First-principles data

Calculations on C6H2B2Cl2Te4 in #2 (at 2 GPa) with HSE06+D3 yield an electron band mass of 0.66 m_0.
With HSE06, we obtain for CsZnP (cesium zinc phosphide) in #187 (-0.8% uniaxial strain along [1-100]) an electron band mass of 0.21 m_0.